Calculated properties

monoclinic P21/c ZrO2 with 6.25% cation-site Ho doping and 1.56% of O sites vacant for charge compensation, no applied stress, one SQS realization with cell contents Zr30Ho2O63 by LDA (remark: not checked against measurements) → shortest edge of the pseudocubic cell 5.120 Å, middle edge of the pseudocubic cell 5.182 Å, longest edge of the pseudocubic cell 5.268 Å
tetragonal polymorph of Hf0.75Zr0.25O2 (P42/nmc) with silicon replacing 6.25% of the host cations, no applied stress, one SQS realization with cell contents Hf23Zr7Si2O64 by LDA (remark: not checked against measurements; the tetragonal cell is distorted, and is tetragonal only on average) → shortest edge of the pseudocubic cell 4.992 Å, middle edge of the pseudocubic cell 5.007 Å, longest edge of the pseudocubic cell 5.125 Å
antipolar orthorhombic (Pbca) HfO2 with Tb on 6.25% of the cation sites and compensating vacancies on 1.56% of the O sites, stress-free, one quasi-random Hf30Tb2O63 cell by r²SCAN+rVV10 (remark: not checked against measurements) → shortest edge of the pseudocubic cell 5.026 Å, middle edge of the pseudocubic cell 5.072 Å, longest edge of the pseudocubic cell 5.238 Å
t-Hf0.5Zr0.5O2 (P42/nmc) co-doped on the anion sublattice with 3.12% N and 3.12% F, no applied stress, one SQS realization with cell contents Hf16Zr16O60N2F2 by r2SCAN (remark: not checked against measurements; the tetragonal cell is distorted, and is tetragonal only on average) → shortest edge of the pseudocubic cell 5.091 Å, middle edge of the pseudocubic cell 5.104 Å, longest edge of the pseudocubic cell 5.232 Å
tetragonal (P42/nmc) Hf0.5Zr0.5O2 co-doped with 6.25 at.% Mg and 12.5 at.% Nb (cation basis), no applied stress, one SQS realization with cell contents Hf13Zr13Nb4Mg2O64 by r²SCAN+rVV10 (remark: not checked against measurements; the tetragonal cell is distorted, and is tetragonal only on average) → shortest edge of the pseudocubic cell 5.047 Å, middle edge of the pseudocubic cell 5.050 Å, longest edge of the pseudocubic cell 5.202 Å
Sc-doped antipolar orthorhombic Pbca ZrO2 with 12.5% Sc on the cation sites and 3.12% charge-compensating O vacancies on the O sites, on a (001) polar-phase template at +2% epitaxial strain, in its own energetically favored orientation, one Zr28Sc4O62 quasirandom configuration by LDA (remark: not checked against measurements) → shortest edge of the pseudocubic cell 4.932 Å, middle edge of the pseudocubic cell 5.125 Å, longest edge of the pseudocubic cell 5.251 Å
monoclinic (P21/c) HfO2 with Sr on 3.12% of the cation sites, compensating vacancies on 1.56% of the O sites and uncompensated vacancies on 3.12% of the O sites, stress-free, one quasi-random Hf31SrO61 cell by r²SCAN+rVV10 (remark: not checked against measurements) → shortest edge of the pseudocubic cell 5.089 Å, middle edge of the pseudocubic cell 5.193 Å, longest edge of the pseudocubic cell 5.249 Å
antipolar orthorhombic (Pbca) Hf0.25Zr0.75O2 with Y on 6.25% of the cation sites and compensating vacancies on 1.56% of the O sites, stress-free, one quasi-random Zr23Hf7Y2O63 cell by LDA → shortest edge of the pseudocubic cell 4.994 Å, middle edge of the pseudocubic cell 5.052 Å, longest edge of the pseudocubic cell 5.213 Å
Zn-doped antipolar orthorhombic Pbca Hf0.5Zr0.5O2 with 3.12% Zn on the cation sites and 1.56% charge-compensating O vacancies on the O sites, on a (111) polar-phase template at +2% epitaxial strain, in its own energetically favored orientation, one Zr16Hf15ZnO63 quasirandom configuration by PBEsol (remark: not checked against measurements) → shortest edge of the pseudocubic cell 5.062 Å, middle edge of the pseudocubic cell 5.103 Å, longest edge of the pseudocubic cell 5.282 Å
Ga-doped polar orthorhombic ZrO2 (Pca2₁) with Ga on 6.25% of cation sites and charge-compensating vacancies on 1.56% of O sites, on a (001) polar-phase template at +1% epitaxial strain, in its own energetically favored orientation, one Zr30Ga2O63 quasirandom configuration by PBEsol (remark: not checked against measurements) → shortest edge of the pseudocubic cell 5.015 Å, middle edge of the pseudocubic cell 5.091 Å, longest edge of the pseudocubic cell 5.300 Å
Gd-doped antipolar orthorhombic Pbca HfO2 with 12.5% Gd on the cation sites and 3.12% charge-compensating O vacancies on the O sites, on a (001) polar-phase template at +2% epitaxial strain, in its own energetically favored orientation, one Hf28Gd4O62 quasirandom configuration by LDA (remark: not checked against measurements) → shortest edge of the pseudocubic cell 4.942 Å, middle edge of the pseudocubic cell 5.124 Å, longest edge of the pseudocubic cell 5.302 Å
monoclinic P21/c ZrO2 co-doped with Si (3.12%) and Ce (3.12%) on the cation sublattice, no applied stress, one SQS realization with cell contents Zr30SiCeO64 by HSE06 (remark: not checked against measurements) → shortest edge of the pseudocubic cell 5.173 Å, middle edge of the pseudocubic cell 5.176 Å, longest edge of the pseudocubic cell 5.359 Å
tetragonal (P42/nmc) ZrO2 with Eu on 12.5% of the cation sites and compensating vacancies on 3.12% of the O sites, stress-free, one quasi-random Zr28Eu4O62 cell by LDA (remark: not checked against measurements) → shortest edge of the pseudocubic cell 5.082 Å, middle edge of the pseudocubic cell 5.087 Å, longest edge of the pseudocubic cell 5.104 Å
Hf0.5Zr0.5O2 (monoclinic, P21/c) with an Se anion-site fraction of 6.25%, no applied stress, one SQS realization with cell contents Hf16Zr16O60Se4 by PBEsol (remark: not checked against measurements) → shortest edge of the pseudocubic cell 5.205 Å, middle edge of the pseudocubic cell 5.247 Å, longest edge of the pseudocubic cell 5.281 Å
antipolar orthorhombic (Pbca) ZrO2, clamped to the polar phase's (101) plane at +3% biaxial strain, in its own lowest orientation by r2SCAN (remark: not checked against measurements) → shortest edge of the pseudocubic cell 5.137 Å, middle edge of the pseudocubic cell 5.185 Å, longest edge of the pseudocubic cell 5.224 Å
polar orthorhombic (Pca21) HfO2 with Y on 6.25% of the cation sites and compensating vacancies on 1.56% of the O sites, clamped to the polar phase's (111) plane at +1% biaxial strain, in its own lowest orientation, one quasi-random Hf30Y2O63 cell by r2SCAN (remark: not checked against measurements) → shortest edge of the pseudocubic cell 5.068 Å, middle edge of the pseudocubic cell 5.109 Å, longest edge of the pseudocubic cell 5.280 Å
antipolar orthorhombic (Pbca) ZrO2 with La on 6.25% of the cation sites and Nb on 6.25% of the cation sites, clamped to the polar phase's (001) plane at 0% biaxial strain, in its own lowest orientation, one quasi-random Zr28La2Nb2O64 cell by LDA (remark: not checked against measurements) → shortest edge of the pseudocubic cell 5.023 Å, middle edge of the pseudocubic cell 5.052 Å, longest edge of the pseudocubic cell 5.231 Å
antipolar orthorhombic (Pbca) HfO2 with Er on 6.25% of the cation sites and compensating vacancies on 1.56% of the O sites, clamped to the polar phase's (001) plane at 0% biaxial strain, in its own lowest orientation, one quasi-random Hf30Er2O63 cell by LDA (remark: not checked against measurements) → shortest edge of the pseudocubic cell 4.991 Å, middle edge of the pseudocubic cell 5.013 Å, longest edge of the pseudocubic cell 5.193 Å
tetragonal (P42/nmc) HfO2 co-doped with 3.12 at.% Mg and 3.12 at.% Mo (cation basis), no applied stress, one SQS realization with cell contents Hf30MgMoO64 by r²SCAN+rVV10 (remark: not checked against measurements) → shortest edge of the pseudocubic cell 5.049 Å, middle edge of the pseudocubic cell 5.050 Å, longest edge of the pseudocubic cell 5.178 Å
polar o-HfO2 with 6.25% of the cations replaced by Ti, on a (001) polar-phase template at 0% epitaxial strain, in its own energetically favored orientation, one Hf30Ti2O64 quasirandom configuration by PBEsol (remark: not checked against measurements) → shortest edge of the pseudocubic cell 4.999 Å, middle edge of the pseudocubic cell 5.028 Å, longest edge of the pseudocubic cell 5.219 Å
monoclinic P21/c HfO2 co-doped with La (9.38%) and V (9.38%) on the cation sublattice, no applied stress, one SQS realization with cell contents Hf26La3V3O64 by PBEsol (remark: not checked against measurements) → shortest edge of the pseudocubic cell 5.124 Å, middle edge of the pseudocubic cell 5.179 Å, longest edge of the pseudocubic cell 5.351 Å
Ti:Hf0.5Zr0.5O2 in the antipolar Pbca phase, 12.5 cation% Ti, on a (111) polar-phase template at 0% epitaxial strain, in its own energetically favored orientation, one Hf14Zr14Ti4O64 quasirandom configuration by r²SCAN+rVV10 (remark: not checked against measurements) → shortest edge of the pseudocubic cell 4.977 Å, middle edge of the pseudocubic cell 5.036 Å, longest edge of the pseudocubic cell 5.218 Å
Y-doped antipolar orthorhombic Pbca ZrO2 with 12.5% Y on the cation sites and 3.12% charge-compensating O vacancies on the O sites, on a (111) polar-phase template at +2% epitaxial strain, in its own energetically favored orientation, one Zr28Y4O62 quasirandom configuration by r²SCAN+rVV10 (remark: not checked against measurements) → shortest edge of the pseudocubic cell 5.130 Å, middle edge of the pseudocubic cell 5.187 Å, longest edge of the pseudocubic cell 5.294 Å
In-doped polar orthorhombic HfO2 (Pca2₁) with In on 6.25% of cation sites and charge-compensating vacancies on 1.56% of O sites, on a (001) polar-phase template at +2% epitaxial strain, in its own energetically favored orientation, one Hf30In2O63 quasirandom configuration by LDA (remark: not checked against measurements) → shortest edge of the pseudocubic cell 4.924 Å, middle edge of the pseudocubic cell 5.087 Å, longest edge of the pseudocubic cell 5.287 Å